We ran r2SCAN meta-GGA on anatase TiO2 (I41/amd) and found that its CBM effective mass is 0.63 m₀. In experiments on TiO2 (I41/amd), the electron mass is 1 m_e (anatase, single crystal).
We ran r2SCAN meta-GGA on intermetallic Mg$_{3}$Ag$_{4}$In (R-3m, #166) (+1% biaxial strain in the (0001) plane) and found that its strain perpendicular to the (0001) plane is -0.444 %.